Compound, Symmetry, Functional, Bulk elastic modulus [GPa]
Hf4AlSi, I422, r2SCAN, 132
InAsTe3, P21/c, r2SCAN+rVV10, 14
OsNb8Mo3O32, P1, r2SCAN, 144
Rb3Tl3Bi2, Cmcm, r2SCAN+rVV10, 16
TiPd2Al3, P4/mmm, r2SCAN, 149
BaMg2In2, I4/mmm, r2SCAN, 37
Li4Fe5Ti2O12, P21, r2SCAN+U, 127
BaW2TeO9, P21, r2SCAN, 64
CaGe(PO4)2, C2/c, r2SCAN+rVV10, 97
Ca2Pd2Al, C2/c, r2SCAN, 67
GeV3O9, P4/ncc, r2SCAN+U, 19
γ-PbGe4O9, -, r2SCAN, 119